compound  system  theory  remark  result  observed
monoclinic HfO2, space group P21/c, doped with erbium (6.25% of cation sites) and containing 1.56% compensating oxygen vacancies  +2% biaxial strain relative to the polar phase's (001) plane, lowest-energy orientation for this phase, one Hf30Er2O63 SQS cell  r2SCAN+rVV10  -  V per cation 34.81 Å3; mean biaxial stress (tension positive) -0.1 GPa  -
α-AlF3  -  RPBE//rev-vdW-DF2  not checked against measurements  E_form -3.37 eV/atom  formation enthalpy -1510 kJ/mol (298 K)